Relaxed structures from a DFT study of an ordered monolayer of the carboxylic acid C7H6O2 (R-COOH → RCOO* + H*, R = phenyl, H* on a surface anion) on bare tetragonal SrTiO3(001), TiO2-ended

They can include metastable forms, forms that only their symmetry keeps from distorting, and reference structures, such as a clean host or a free molecule. Many lattices were held, and may come from another functional. Learned potentials proposed many of the starting structures, and made any amorphous part.

A slab (21 C, 18 H, 38 O, 8 Sr and 12 Ti atoms), relaxed in rev-vdW-DF2 with the first 20 atoms held:
97
Lattice="5.5023 0 0 0 11.0046 0 0 0 36" pbc="T T F"
O 1.368 1.44 1.019
O 4.113 1.425 1.011
O 1.376 4.192 1.007
O 4.133 4.176 1
O 1.368 6.943 1.019
O 4.113 6.927 1.011
O 1.376 9.694 1.007
O 4.133 9.678 1
Ti 2.747 2.672 1.094
Ti 5.495 5.42 1.092
Ti 2.747 8.175 1.094
Ti 5.495 10.922 1.092
Sr 5.501 2.709 2.84
Sr 2.739 5.46 2.839
Sr 5.501 8.211 2.84
Sr 2.739 10.963 2.839
O 5.492 0.015 2.94
O 2.755 2.787 2.94
O 5.492 5.518 2.94
O 2.755 8.289 2.94
O 4.052 1.33 4.802
O 4.062 6.815 4.836
O 1.314 1.465 4.944
Ti 2.764 2.704 4.947
O 4.207 4.072 4.885
Ti 5.486 5.447 4.942
O 1.301 6.95 4.916
Ti 2.743 8.186 4.925
O 4.169 9.585 4.891
Ti 5.47 10.971 4.932
O 1.452 4.212 5.001
O 1.409 9.697 4.988
Sr 5.443 8.178 6.773
Sr 2.731 10.976 6.777
O 5.32 0.17 6.86
Sr 0.009 2.721 6.864
O 2.943 2.738 6.908
Sr 2.774 5.453 6.882
O 5.377 5.563 6.928
O 2.887 8.166 6.859
O 1.252 9.555 8.334
O 1.566 1.252 8.641
O 1.264 4.028 8.674
O 1.55 6.812 8.742
Ti 2.6 8.331 8.791
O 3.993 9.867 8.771
Ti 5.478 10.874 8.798
Ti 2.65 2.631 8.9
Ti 0.163 5.453 8.903
O 3.925 4.466 8.986
O 4.364 7.273 9.024
O 4.452 1.686 9.137
H 4.918 7.827 9.613
H 4.963 2.139 9.892
H 3.546 4.843 9.879
O 2.209 8.892 10.703
O 0.569 10.467 10.716
O 2.434 2.694 10.822
O 0.047 5.687 10.858
O 0.226 2.649 11.322
O 3.349 5.438 11.296
C 1.505 9.797 11.28
C 1.427 2.733 11.654
C 4.509 5.738 11.656
H 1.22 6.996 12.607
H 3.688 9.039 12.671
C 1.779 10.05 12.716
H 3.796 2.054 12.808
H 5.434 0.114 13.033
C 1.814 2.863 13.091
C 4.773 6.184 13.052
C 2.966 9.573 13.292
C 0.469 6.829 13.384
C 3.07 2.43 13.535
C 0.841 10.737 13.502
H 5.429 3.725 13.641
H 2.892 5.409 13.761
C 0.897 3.393 14.004
C 3.814 5.921 14.041
C 3.21 9.781 14.648
C 0.695 7.221 14.703
C 3.375 2.489 14.895
C 1.075 10.908 14.863
H 1.62 7.736 14.961
H 4.138 9.415 15.089
H 4.34 2.124 15.248
C 1.227 3.5 15.354
C 4.062 6.285 15.362
C 2.259 10.437 15.435
H 0.341 0.426 15.48
C 5.252 6.941 15.692
C 2.464 3.032 15.804
H 0.513 3.946 16.051
H 3.321 6.058 16.133
H 2.447 10.591 16.501
H 5.445 7.238 16.728
H 2.722 3.093 16.865

A slab (21 C, 18 H, 38 O, 8 Sr and 12 Ti atoms), relaxed in rev-vdW-DF2 with the first 20 atoms held:
97
Lattice="-5.5023 5.5023 0 -5.5023 -5.5023 0 0 0 36" pbc="T T F"
O -6.892 -4.077 1.011
O -4.134 -4.062 1.019
O -9.629 -1.311 1.007
O -6.871 -1.326 1
O -4.126 -1.31 1.007
O -1.369 -1.326 1
O -6.892 1.425 1.011
O -4.134 1.44 1.019
Ti -5.509 -0.082 1.092
Ti -8.258 2.672 1.094
Ti -2.755 2.672 1.094
Ti -5.51 5.42 1.092
Sr -5.503 -2.794 2.84
Sr -8.266 -0.042 2.839
Sr -2.763 -0.042 2.839
Sr -5.503 2.709 2.84
O -5.512 -5.487 2.94
O -8.249 -2.715 2.94
O -2.747 -2.715 2.94
O -5.512 0.015 2.94
O -4.199 -1.439 4.803
O -9.566 1.307 4.85
Ti -2.788 -2.785 4.929
O -6.936 -1.304 4.932
Ti -5.49 -0.049 4.933
O -4.059 1.321 4.863
Ti -2.764 2.714 4.941
O -4.201 4.063 4.852
Ti -5.506 5.461 4.942
O -6.82 -4.064 4.98
O -1.444 -1.311 4.994
O -6.831 1.445 5.01
Sr -8.276 -0.081 6.779
Sr -5.463 2.709 6.801
Sr -5.558 -2.781 6.862
O -3.018 -2.663 6.888
O -10.843 0.008 6.908
O -5.294 -0.046 6.87
Sr -2.781 -0.024 6.866
O -2.844 2.841 6.888
O -7 1.318 8.338
O -1.492 1.283 8.648
O -6.751 4.011 8.602
O -6.698 -1.384 8.661
Ti -5.608 0.009 8.824
O -4.239 1.661 8.838
Ti -8.136 2.682 8.77
Ti -0.175 -0.02 8.869
Ti -2.768 2.655 8.916
O -4.373 -3.787 9.031
O -9.363 -1.006 9.039
O -3.875 -1.04 9.115
H -4.889 -3.299 9.777
H -8.878 -0.543 9.755
H -3.362 -0.622 9.887
O -6.06 0.629 10.719
O -7.681 2.227 10.687
O -7.824 -2.552 10.837
O -0.379 -0.113 10.819
O -5.561 -2.649 11.019
O -2.595 -0.219 11.288
C -6.768 1.543 11.271
C -6.69 -2.373 11.475
C -1.405 -0.074 11.635
H -4.449 1.346 12.629
H -9.978 0.485 12.74
C -6.542 1.847 12.703
C -6.764 -1.841 12.869
H -3.087 -3.069 13.013
H -8.912 -1.878 13.009
H -4.629 -1.661 12.976
C -1.081 0.191 13.071
C -5.267 1.709 13.259
C -5.278 -5.022 13.482
C -7.979 -1.677 13.538
C -5.561 -1.565 13.537
C -7.609 2.319 13.479
H -3.127 -0.036 13.671
C -2.119 0.202 14.011
C -5.063 2.065 14.591
C -5.024 -4.705 14.815
C -7.402 2.634 14.818
C -7.986 -1.292 14.88
C -5.575 -1.166 14.868
H -4.064 1.988 15.021
H -9.511 1.046 15.125
C -1.86 0.506 15.344
H -2.731 -2.508 15.429
H -8.937 -1.193 15.406
H -4.636 -0.945 15.383
C -6.125 2.521 15.371
C -6.788 -1.04 15.548
C -6.061 -4.691 15.748
H -2.672 0.508 16.077
H -5.956 2.797 16.416
H -6.801 -0.734 16.598
H -5.857 -4.431 16.79

A slab (21 C, 18 H, 38 O, 8 Sr and 12 Ti atoms), relaxed in rev-vdW-DF2 with the first 20 atoms held:
97
Lattice="-5.5023 5.5023 0 -5.5023 -5.5023 0 0 0 36" pbc="T T F"
O -6.892 -4.077 1.011
O -4.134 -4.062 1.019
O -9.629 -1.311 1.007
O -6.871 -1.326 1
O -4.126 -1.31 1.007
O -1.369 -1.326 1
O -6.892 1.425 1.011
O -4.134 1.44 1.019
Ti -5.509 -0.082 1.092
Ti -8.258 2.672 1.094
Ti -2.755 2.672 1.094
Ti -5.51 5.42 1.092
Sr -5.503 -2.794 2.84
Sr -8.266 -0.042 2.839
Sr -2.763 -0.042 2.839
Sr -5.503 2.709 2.84
O -5.512 -5.487 2.94
O -8.249 -2.715 2.94
O -2.747 -2.715 2.94
O -5.512 0.015 2.94
O -6.946 -1.299 4.845
O -1.441 -1.307 4.817
O -6.815 -4.063 4.883
Ti -2.756 -2.741 4.938
O -4.189 -1.439 4.885
Ti -5.525 -0.027 4.919
Ti -0.047 -0.015 4.93
O -4.195 4.077 4.92
O -9.57 1.33 5.017
O -4.085 1.317 4.97
O -6.815 1.439 4.966
Ti -2.774 2.748 4.971
Sr -5.597 -2.748 6.789
Sr -8.268 -0.041 6.796
Sr -5.506 2.81 6.848
O -8.153 -2.702 6.867
O -2.608 -2.557 6.901
O -5.53 -0.196 6.906
O -0.161 -0.127 6.895
Sr -2.775 0.05 6.859
O -4.203 -4.001 8.373
O -4.19 1.424 8.538
O -9.394 -1.245 8.672
O -6.947 1.236 8.693
Ti -5.551 -5.352 8.842
Ti -5.499 0.125 8.807
O -1.471 1.202 8.835
Ti -8.303 2.588 8.786
O -6.567 -1.65 8.948
O -3.732 -1.192 8.958
Ti -2.959 2.794 9.018
O -6.539 3.881 9.207
H -6.282 -1.94 9.843
H -3.346 -0.745 9.812
H -5.932 3.374 9.809
O -4.923 -4.907 10.737
O -8.726 2.114 10.748
O -4.502 2.753 10.701
O -5.39 -0.039 10.814
O -7.883 -2.389 11.064
O -3.179 -0.172 11.246
C -4.169 -4.045 11.309
C -3.592 3.12 11.511
C -4.369 -0.035 11.626
H -6.054 3.516 12.474
H -6.477 -4.425 12.618
C -4.43 -3.772 12.748
H -6.781 0.37 12.801
C -3.937 3.516 12.89
C -4.662 0.146 13.077
H -7.952 2.486 13.123
C -5.288 3.647 13.243
C -5.701 -4.028 13.278
C -5.968 0.352 13.53
C -3.425 -3.233 13.562
H -7.398 -1.886 13.552
H -2.594 -0.031 13.611
C -8.442 -1.79 13.848
C -3.602 0.137 13.993
C -5.957 -3.742 14.618
C -5.629 3.957 14.554
H -6.679 4.075 14.829
C -3.681 -2.987 14.908
C -6.207 0.549 14.89
H -6.954 -3.912 15.027
C -8.792 -1.505 15.167
H -7.226 0.727 15.235
C -3.844 0.335 15.349
C -4.95 -3.231 15.435
C -4.633 4.12 15.521
H -2.894 -2.586 15.551
C -5.15 0.541 15.8
H -8.01 -1.384 15.921
H -3.016 0.325 16.064
H -5.155 -3.013 16.487
H -4.907 4.352 16.554
H -5.343 0.706 16.864

A slab (7 C, 6 H, 18 O, 4 Sr and 6 Ti atoms), relaxed in rev-vdW-DF2 with the first 10 atoms held:
41
Lattice="5.5023 0 0 0 5.5023 0 0 0 36" pbc="T T F"
O 1.368 1.44 1.019
O 4.113 1.425 1.011
O 1.376 4.192 1.007
O 4.133 4.176 1
Ti 2.747 2.672 1.094
Ti 5.495 5.42 1.092
Sr 5.501 2.709 2.84
Sr 2.739 5.46 2.839
O 5.492 0.015 2.94
O 2.755 2.787 2.94
O 1.441 1.323 4.784
Ti 5.47 0.011 4.94
O 4.19 1.434 4.908
Ti 2.694 2.73 4.934
O 1.344 4.087 4.913
O 4.096 4.176 5.036
Sr 2.691 0.037 6.813
Sr 5.474 2.767 6.833
O 0.172 0.151 6.881
O 2.606 2.572 6.886
O 4.072 4.179 8.364
O 4.259 1.42 8.774
Ti 2.747 2.91 8.823
O 1.327 3.992 8.765
Ti 5.335 5.501 8.826
O 1.579 1.168 9.237
H 2.195 0.553 9.69
O 3.388 3.26 10.742
O 4.991 4.861 10.742
C 4.45 3.799 11.215
C 5.09 3.16 12.393
H 3.642 1.566 12.488
H 1.18 4.608 12.488
C 4.546 1.984 12.934
C 0.762 3.704 12.934
C 5.169 1.367 14.017
C 1.38 3.083 14.017
H 4.753 0.446 14.433
H 2.301 3.499 14.432
C 0.833 1.915 14.559
H 1.325 1.425 15.403

A slab (7 C, 6 H, 18 O, 4 Sr and 6 Ti atoms), relaxed in rev-vdW-DF2 with the first 10 atoms held:
41
Lattice="5.5023 0 0 0 5.5023 0 0 0 36" pbc="T T F"
O 1.368 1.44 1.019
O 4.113 1.425 1.011
O 1.376 4.192 1.007
O 4.133 4.176 1
Ti 2.747 2.672 1.094
Ti 5.495 5.42 1.092
Sr 5.501 2.709 2.84
Sr 2.739 5.46 2.839
O 5.492 0.015 2.94
O 2.755 2.787 2.94
O 4.078 1.346 4.792
Ti 0.016 0.007 4.94
O 1.327 1.413 4.903
Ti 2.797 2.729 4.935
O 4.13 4.108 4.918
O 1.382 4.158 5.028
Sr 2.795 0.036 6.809
Sr 0.018 2.762 6.832
O 5.323 0.145 6.882
O 2.886 2.572 6.887
O 1.421 4.176 8.365
O 1.231 1.419 8.773
Ti 2.744 2.907 8.826
O 4.165 3.988 8.772
Ti 0.156 5.498 8.826
O 3.91 1.164 9.234
H 3.293 0.546 9.682
O 2.093 3.247 10.747
O 0.504 4.863 10.741
C 1.034 3.795 11.215
C 0.379 3.162 12.389
H 1.809 1.554 12.5
H 4.303 4.626 12.469
C 0.907 1.984 12.939
C 4.708 3.719 12.921
C 0.272 1.376 14.02
C 4.076 3.107 14.001
H 0.675 0.453 14.442
H 3.157 3.534 14.409
C 4.608 1.937 14.551
H 4.107 1.455 15.394

A slab (7 C, 6 H, 18 O, 4 Sr and 6 Ti atoms), relaxed in rev-vdW-DF2 with the first 10 atoms held:
41
Lattice="5.5023 0 0 0 5.5023 0 0 0 36" pbc="T T F"
O 1.368 1.44 1.019
O 4.113 1.425 1.011
O 1.376 4.192 1.007
O 4.133 4.176 1
Ti 2.747 2.672 1.094
Ti 5.495 5.42 1.092
Sr 5.501 2.709 2.84
Sr 2.739 5.46 2.839
O 5.492 0.015 2.94
O 2.755 2.787 2.94
O 4.048 1.324 4.799
O 1.299 1.447 4.848
Ti 2.798 2.702 4.928
Ti 0.046 5.5 4.945
O 4.151 4.08 4.993
O 1.405 4.185 4.992
Sr 0.055 2.736 6.819
Sr 2.844 5.484 6.821
O 5.415 0.213 6.868
O 2.746 2.539 6.907
O 1.417 4.279 8.383
O 4.201 4.033 8.674
Ti 2.848 2.715 8.85
Ti 0.033 5.316 8.826
O 3.893 1.282 9.028
O 1.051 1.625 9.035
H 0.481 2.162 9.626
O 2.331 3.444 10.721
O 0.595 4.912 10.769
C 1.72 4.461 11.201
H 0.85 1.211 12.407
C 2.346 5.161 12.354
H 3.98 3.764 12.493
C 1.768 0.834 12.861
C 3.534 4.667 12.914
C 2.372 1.502 13.924
C 4.129 5.335 13.982
H 1.931 2.425 14.309
H 5.058 4.954 14.414
C 3.55 1.001 14.486
H 4.024 1.529 15.318

A slab (14 C, 12 H, 52 O, 12 Sr and 18 Ti atoms), relaxed in rev-vdW-DF2 with the first 30 atoms held:
108
Lattice="-5.5023 11.0046 0 -5.5023 -5.5023 0 0 0 36" pbc="T T F"
O -4.134 -4.062 1.019
O -6.871 -1.326 1
O -4.126 -1.311 1.007
O -1.369 -1.326 1
O -6.892 1.425 1.011
O -4.134 1.44 1.019
O -1.39 1.425 1.011
O -9.629 4.192 1.007
O -6.871 4.176 1
O -4.126 4.192 1.007
O -6.892 6.927 1.011
O -4.134 6.943 1.019
Ti -5.51 -0.082 1.092
Ti -8.258 2.672 1.094
Ti -2.755 2.672 1.094
Ti -5.51 5.42 1.092
Ti -8.258 8.175 1.094
Ti -5.51 10.922 1.092
Sr -5.503 -2.794 2.84
Sr -2.763 -0.042 2.839
Sr -5.503 2.709 2.84
Sr -8.266 5.46 2.839
Sr -2.763 5.46 2.839
Sr -5.503 8.211 2.84
O -2.747 -2.715 2.94
O -5.512 0.015 2.94
O -0.01 0.015 2.94
O -8.249 2.787 2.94
O -2.747 2.787 2.94
O -5.512 5.518 2.94
O -6.988 -1.252 4.915
O -1.471 -1.268 4.901
O -4.029 1.294 4.907
O -6.772 1.527 4.855
Ti -8.274 2.704 4.889
O -9.715 4.005 4.898
O -4.255 4.045 4.858
Ti -5.532 5.46 4.888
O -9.52 6.78 4.882
O -4.003 6.773 4.931
O -6.732 6.989 4.891
Ti -5.512 10.958 4.949
O -4.225 -1.45 4.981
Ti -5.531 -0.023 4.958
O -1.287 1.487 4.972
Ti -2.771 2.726 4.956
O -6.992 4.259 4.971
Ti -8.252 8.206 4.951
Sr -2.758 -0.04 6.821
Sr -5.5 -2.793 6.854
O -5.642 0.164 6.885
O -8.197 2.699 6.935
Sr -5.502 2.717 6.852
O -2.894 2.907 6.884
O -10.903 5.422 6.855
Sr -8.314 5.5 6.93
O -5.429 5.475 6.934
Sr -2.75 5.457 6.882
O -8.157 8.16 6.855
Sr -5.552 8.252 6.919
O -4.11 -1.363 8.393
O -1.39 1.359 8.394
O -4.118 -4.087 8.762
O -6.874 -1.314 8.775
O -4.154 1.464 8.785
Ti -8.363 2.77 8.768
O -6.759 4.084 8.842
Ti -5.611 5.522 8.766
O -6.841 9.638 8.755
Ti -2.861 -2.814 8.864
Ti -5.452 -0.202 8.863
Ti -0.112 -0.066 8.861
Ti -2.711 2.545 8.861
O -9.574 4.157 8.883
O -6.851 6.879 8.886
O -4.036 6.862 8.868
O -6.791 1.482 9.333
O -4.014 4.256 9.321
H -6.109 2.117 9.647
H -3.342 4.886 9.663
O -3.227 -2.165 10.744
O -0.487 0.579 10.743
O -4.822 -0.543 10.785
O -2.077 2.208 10.783
C -3.848 -1.191 11.303
C -1.103 1.557 11.3
C -6.151 -3.539 12.658
C -3.397 -0.786 12.661
H -10.073 6.005 12.72
H -7.318 8.758 12.726
H -4.874 0.77 12.838
H -2.125 3.52 12.836
C -5.065 -4.191 13.26
C -6.791 -2.485 13.325
C -2.311 -1.438 13.265
C -4.038 0.268 13.328
C -4.629 -3.793 14.521
C -1.876 -1.04 14.527
C -6.35 -2.091 14.586
C -3.599 0.661 14.59
H -9.278 6.712 14.985
H -6.526 9.465 14.992
H -6.843 -1.264 15.102
H -4.092 1.488 15.105
C -5.271 -2.745 15.187
C -2.52 0.007 15.192
H -4.917 -2.425 16.169
H -2.167 0.328 16.174

A slab (14 C, 12 H, 52 O, 12 Sr and 18 Ti atoms), relaxed in rev-vdW-DF2 with the first 30 atoms held:
108
Lattice="-5.5023 11.0046 0 -5.5023 -5.5023 0 0 0 36" pbc="T T F"
O -4.134 -4.062 1.019
O -6.871 -1.326 1
O -4.126 -1.311 1.007
O -1.369 -1.326 1
O -6.892 1.425 1.011
O -4.134 1.44 1.019
O -1.39 1.425 1.011
O -9.629 4.192 1.007
O -6.871 4.176 1
O -4.126 4.192 1.007
O -6.892 6.927 1.011
O -4.134 6.943 1.019
Ti -5.51 -0.082 1.092
Ti -8.258 2.672 1.094
Ti -2.755 2.672 1.094
Ti -5.51 5.42 1.092
Ti -8.258 8.175 1.094
Ti -5.51 10.922 1.092
Sr -5.503 -2.794 2.84
Sr -2.763 -0.042 2.839
Sr -5.503 2.709 2.84
Sr -8.266 5.46 2.839
Sr -2.763 5.46 2.839
Sr -5.503 8.211 2.84
O -2.747 -2.715 2.94
O -5.512 0.015 2.94
O -0.01 0.015 2.94
O -8.249 2.787 2.94
O -2.747 2.787 2.94
O -5.512 5.518 2.94
O -1.483 -1.256 4.831
O -6.974 4.235 4.808
O -4.23 -1.46 4.892
O -6.973 -1.267 4.928
Ti -5.529 -0.026 4.887
O -4.024 1.285 4.894
O -6.768 1.474 4.911
O -1.27 1.498 4.893
Ti -2.779 2.719 4.886
O -4.204 4.038 4.912
O -9.72 4.052 4.927
O -6.78 6.986 4.928
Ti -2.76 -2.753 4.958
Ti -0.043 -0.029 4.952
Ti -8.259 2.74 4.955
Ti -5.547 5.463 4.952
O -9.543 6.811 5.024
O -4.036 6.807 5.022
Sr -5.553 -2.721 6.838
Sr -5.553 8.295 6.847
O -2.612 -2.582 6.901
O -0.168 -0.134 6.905
O -5.439 -0.02 6.874
Sr -2.781 0.011 6.913
Sr -5.512 2.736 6.901
O -2.731 2.693 6.877
O -8.068 2.89 6.882
O -5.639 5.316 6.887
Sr -8.263 5.498 6.853
Sr -2.763 5.481 6.885
O -4.171 -4.078 8.388
O -4.172 6.925 8.388
Ti -5.588 0.01 8.734
O -6.881 1.307 8.738
Ti -2.833 2.775 8.738
O -4.049 4.144 8.743
O -6.777 -1.458 8.779
Ti -8.391 2.742 8.829
O -9.483 4.166 8.753
Ti -5.496 5.64 8.831
O -6.916 6.736 8.751
Ti -5.49 -5.34 8.865
Ti -2.914 -2.764 8.866
O -3.986 -1.329 8.862
O -1.408 1.25 8.861
O -4.148 1.418 8.896
O -6.655 9.409 9.242
O -6.696 3.947 9.278
H -6.051 3.298 9.637
H -6.033 8.788 9.68
O -8.712 2.053 10.755
O -10.292 5.943 10.767
O -4.805 5.965 10.756
O -8.691 7.542 10.766
C -3.613 6.364 11.007
C -9.197 6.448 11.205
C -8.131 -0.125 11.523
H -6.518 1.301 11.58
H -4.056 3.765 11.57
C -6.786 0.247 11.682
C -3.002 4.032 11.676
C -2.032 3.062 11.944
C -5.819 -0.725 11.95
C -6.192 -2.067 12.068
H -4.769 -0.441 12.061
H -2.316 2.012 12.05
H -5.433 -2.827 12.253
C -8.478 5.729 12.286
H -9.918 4.128 12.371
H -6.868 7.16 12.359
C -8.978 4.51 12.771
C -7.255 6.223 12.764
C -8.258 3.794 13.723
C -6.539 5.502 13.716
H -8.64 2.838 14.09
H -5.58 5.879 14.078
C -7.039 4.288 14.195
H -6.473 3.722 14.939

A slab (14 C, 12 H, 52 O, 12 Sr and 18 Ti atoms), relaxed in rev-vdW-DF2 with the first 30 atoms held:
108
Lattice="-5.5023 11.0046 0 -5.5023 -5.5023 0 0 0 36" pbc="T T F"
O -4.134 -4.062 1.019
O -6.871 -1.326 1
O -4.126 -1.311 1.007
O -1.369 -1.326 1
O -6.892 1.425 1.011
O -4.134 1.44 1.019
O -1.39 1.425 1.011
O -9.629 4.192 1.007
O -6.871 4.176 1
O -4.126 4.192 1.007
O -6.892 6.927 1.011
O -4.134 6.943 1.019
Ti -5.51 -0.082 1.092
Ti -8.258 2.672 1.094
Ti -2.755 2.672 1.094
Ti -5.51 5.42 1.092
Ti -8.258 8.175 1.094
Ti -5.51 10.922 1.092
Sr -5.503 -2.794 2.84
Sr -2.763 -0.042 2.839
Sr -5.503 2.709 2.84
Sr -8.266 5.46 2.839
Sr -2.763 5.46 2.839
Sr -5.503 8.211 2.84
O -2.747 -2.715 2.94
O -5.512 0.015 2.94
O -0.01 0.015 2.94
O -8.249 2.787 2.94
O -2.747 2.787 2.94
O -5.512 5.518 2.94
O -4.219 1.483 4.788
O -4.23 6.99 4.821
O -4.212 -4.024 4.917
Ti -2.774 -2.773 4.887
O -4.003 -1.288 4.936
Ti -0.036 -0.03 4.881
O -6.968 1.306 4.916
O -1.449 1.281 4.912
O -9.53 4.24 4.9
O -6.975 6.792 4.87
O -6.77 9.533 4.909
O -6.786 -1.451 4.984
Ti -5.51 -0.02 4.958
Ti -8.286 2.705 4.951
Ti -2.792 2.707 4.954
O -4.043 4.238 4.959
Ti -5.515 5.49 4.954
O -6.79 4.061 5.057
O -5.351 0.122 6.845
Sr -8.301 5.51 6.785
Sr -5.547 -2.754 6.878
O -8.423 2.619 6.908
O -2.839 2.596 6.867
Sr -5.49 2.677 6.888
O -10.975 5.456 6.883
Sr -2.778 5.505 6.87
O -5.416 5.748 6.934
O -8.139 8.183 6.901
Sr -5.519 8.275 6.851
Sr -2.791 -0.011 6.967
O -6.889 -1.31 8.398
O -6.932 4.216 8.398
Ti -2.872 -2.739 8.743
O -4.138 -1.454 8.722
Ti -0.052 -0.014 8.732
O -6.804 1.415 8.743
O -1.251 1.432 8.74
O -4.151 4.099 8.691
Ti -5.675 -0.027 8.849
Ti -5.505 5.306 8.843
O -9.456 6.758 8.797
O -1.382 -1.305 8.903
Ti -2.773 2.646 8.864
Ti -8.239 2.888 8.861
O -9.687 3.98 8.858
O -4.02 1.355 8.99
O -6.596 7.076 9.151
O -3.915 6.707 9.332
H -5.999 7.691 9.63
H -3.25 6.111 9.743
O -2.102 3.212 10.74
O -6.012 -0.685 10.779
O -7.582 3.202 10.76
O -5.873 4.688 10.786
C -6.414 -1.884 10.996
C -6.469 3.645 11.227
C -5.425 -2.872 11.503
H -1.336 1.003 11.528
H -3.824 -1.431 11.576
C -5.79 -4.22 11.657
C -4.086 -2.487 11.685
C -10.318 5.828 11.952
C -8.62 7.556 11.986
H -10.597 4.776 12.066
C -8.982 6.211 12.105
H -7.577 7.852 12.127
C -5.838 2.887 12.338
H -8.221 5.458 12.314
H -4.08 4.132 12.371
H -7.447 1.457 12.467
C -4.569 3.26 12.806
C -6.47 1.747 12.858
C -5.837 0.99 13.84
C -3.938 2.495 13.783
H -2.942 2.775 14.135
H -6.325 0.098 14.239
C -4.571 1.361 14.301
H -4.072 0.76 15.065

A slab (48 O, 12 Sr and 18 Ti atoms), relaxed in rev-vdW-DF2 with the first 30 atoms held:
78
Lattice="-5.5023 11.0046 0 -5.5023 -5.5023 0 0 0 36" pbc="T T F"
O -4.134 -4.062 1.019
O -6.871 -1.326 1
O -4.126 -1.311 1.007
O -1.369 -1.326 1
O -6.892 1.425 1.011
O -4.134 1.44 1.019
O -1.39 1.425 1.011
O -9.629 4.192 1.007
O -6.871 4.176 1
O -4.126 4.192 1.007
O -6.892 6.927 1.011
O -4.134 6.943 1.019
Ti -5.51 -0.082 1.092
Ti -8.258 2.672 1.094
Ti -2.755 2.672 1.094
Ti -5.51 5.42 1.092
Ti -8.258 8.175 1.094
Ti -5.51 10.922 1.092
Sr -5.503 -2.794 2.84
Sr -2.763 -0.042 2.839
Sr -5.503 2.709 2.84
Sr -8.266 5.46 2.839
Sr -2.763 5.46 2.839
Sr -5.503 8.211 2.84
O -2.747 -2.715 2.94
O -5.512 0.015 2.94
O -0.01 0.015 2.94
O -8.249 2.787 2.94
O -2.747 2.787 2.94
O -5.512 5.518 2.94
O -4.278 -1.5 4.919
O -7.031 -1.195 4.926
O -1.53 -1.194 4.925
Ti -5.526 -0.067 4.914
O -3.969 1.247 4.898
O -6.719 1.561 4.911
O -1.217 1.56 4.913
Ti -8.256 2.681 4.913
Ti -2.755 2.681 4.914
O -9.782 4.002 4.916
O -4.28 4.003 4.917
O -7.034 4.31 4.924
Ti -5.527 5.436 4.913
O -9.472 6.75 4.899
O -3.969 6.75 4.9
O -6.718 7.063 4.909
Ti -8.256 8.183 4.913
Ti -5.525 10.938 4.913
O -5.5 -5.473 6.886
O -2.757 -2.746 6.886
O -5.5 0.031 6.885
O -8.261 2.761 6.885
O -2.762 2.759 6.885
O -5.502 5.532 6.886
Sr -5.511 -2.778 6.992
Sr -2.766 -0.031 6.992
Sr -5.513 2.727 6.992
Sr -8.269 5.473 6.995
Sr -2.77 5.473 6.992
Sr -5.51 8.227 6.992
Ti -5.52 -0.053 8.748
Ti -2.771 2.694 8.75
Ti -5.517 10.955 8.749
O -4.136 -4.079 8.836
O -6.864 -1.348 8.814
O -4.115 -1.325 8.838
O -1.364 -1.348 8.817
O -6.888 1.406 8.844
O -4.136 1.426 8.837
O -1.386 1.405 8.844
Ti -8.271 2.696 8.75
O -9.618 4.178 8.84
O -6.865 4.155 8.818
O -4.115 4.179 8.84
Ti -5.519 5.451 8.75
O -6.887 6.908 8.849
O -4.135 6.928 8.834
Ti -8.269 8.2 8.751
